DFT results

The (010) surface of Ba2SrPd [Immm] (9.1 Å film) was studied in hybrid DFT (HSE06) (remark: doubtful: it includes the strain energy of another functional's geometry), where its specific surface energy equals 0.35 J/m^2.
Within DFT-PBEsol, rhombohedral Au₃Sb₂ (112̄0) [R3̄m, no. 166] (thickness t = 4.0 Å) is found to have a specific surface energy of 0.79 J/m^2.